Simulation summary

With DFT-PBEsol, we obtain for the (110) surface plane of BC8 Sn (slab thickness 11.2 Å, H-passivated) a centre-to-centre vertical distance between the film's highest and lowest atoms other than hydrogen of 10.76 Å and a closest contact distance among atoms other than hydrogen of 2.786 Å. Calculations on the (010) surface plane of InSb (space group Pmmn) (film 17.5 angstroms in thickness) with PW91 yield a near-Fermi-level density of states (DOS, window half-width ≈ 0.2 eV) of 0.470 states/eV per atom. With revPBE, we obtain for the (110) surface plane of BCa3N3 (space group P4/mmm) (film 12.6 angstroms in thickness) a calculated Eg^dir of 1.024 eV. With DFT (LDA), we obtain for Sn4Si3Ge5 (space group Cm) a near-Fermi-level density of states (DOS, window half-width ≈ 0.4 eV) of 0.082 states/eV per atom. With GFN1-xTB (tight binding), we obtain for Al2AsP (space group Pmc21) a volume per atom of 21.4 Å^3/atom. Calculations on InN4Sc3 (space group C2/m) with DFT-PBEsol yield a harmonic mean of the directional hole effective masses of 0.420 mₑ. With DFT-PBE, we obtain for GeNi2Si (space group Pmc21) a softest optical mode frequency at q = 0 (negative if unstable) of 119.4 cm⁻¹. Calculations on Hf2ZrTa3N6 (space group P-62m) with PET-OMat-S (machine-learned potential) yield a ΔEf of -1.45 eV per atom.